Simulation summary

crystal & space group & case & functional & remark & result \\
\hline
MgLuAu2Zn2 & P-3m1, no. 164 & with the lattice vectors of MgLaAu2Zn2 & HSE12 & - & calculated energy band gap 0.00 eV \\
ZnZrNi2 & P4/mmm, no. 123 & with the lattice vectors of MgZrNi2 & WC & - & N(E) within ~0.2 eV of E_F 0.767 states/eV per atom; average electron speed at the Fermi level 3.393 10⁵ m/s \\
Sc4MoAl3 & I4/mmm & - & GGA-PBEsol & - & lowest zone-center optical phonon frequency (negative if imaginary) 105.5 cm⁻¹; basal-plane ρ_e-ph at 300 K 37.38 μΩ·cm; e-ph resistivity at 300 K (I ∥ c) 28.13 μΩ·cm; electron-phonon mass enhancement parameter λ 0.213; electronic mean free path at T = 300 K 7.844 nm \\
NbPtGa & F-43m, no. 216 & uniaxial strain ε = +2% along [001] & MS-PBEl & - & energy difference ΔE with respect to the unstrained lattice 2.741 meV/atom; uniaxial normal stress (compression negative) 2.577 GPa \\
Li2Mg2SbBi & P4mm & - & HSE & - & formation energy from the elements -0.53 eV per atom \\
InSe & C2/m & +1.5% biaxial strain in the (100) plane & HSE06+D3 & - & d_max from In to its first coordination shell 2.786 angstrom \\
TaIrPtAl & R3m, no. 160 & - & HISS & doubtful: it relaxed to a cell whose proportions differ from the given one's by over 8% & N(E) within ~0.4 eV of E_F 0.369 states/eV per atom \\
Cu3Au-type TiIr3 & - & under 10 GPa & HSE & - & lowest zone-center optical phonon frequency (negative if imaginary) 142.5 cm⁻¹ \\
CsCu2BiCl6 & R-3, no. 148 & under uniaxial strain of -3% in the [0001] direction, other dimensions fixed & SevenNet-0 (machine-learned potential) & - & energy difference ΔE with respect to the unstrained lattice 1.477 meV/atom; uniaxial normal stress (compression negative) -0.474 GPa \\
ordered Ga0.5Al0.5BN2 & Pm, no. 6 & - & GGA-PBEsol & - & formation energy from the elements -0.97 eV per atom \\
Ti2PdAg & Fm-3m, no. 225 & - & HSEsol & - & N(E) within ~0.2 eV of E_F 0.452 states/eV per atom; spin polarisation near the Fermi level -9.93 %; largest local spin magnetic moment μ_spin 1.101 Bohr magnetons \\
MgZn6O7 & R3m, no. 160 & - & r²SCAN & - & electron effective mass 0.22 m0 \\
BaHgAsH & P4/nmm, no. 129 & ε_biax = -0.5% in the (001) plane & PET-MAD-S 1.6 (machine-learned potential) & - & energy difference ΔE with respect to the unstrained lattice 0.134 meV/atom; average in-plane normal stress (+ tensile, − compressive) -0.186 GPa \\
K3InBr4 & I4/mmm, no. 139 & ε_biax = +2.4% in the (001) plane & GGA-PBEsol & - & average high-frequency dielectric constant 3.398; direction-averaged n(0) 1.843 \\
V6N & P-31m, no. 162 & with the lattice vectors of Mn6N & MACE-MPA-0 (machine-learned potential) & without LO-TO splitting & highest optical phonon frequency at Γ 678 cm⁻¹ \\
ordered Sn0.9Si0.1 & R3m, no. 160 & ε_biax = +1% in the (0001) plane & GGA-PBEsol & - & cell volume per atom 33.8 Å3/atom \\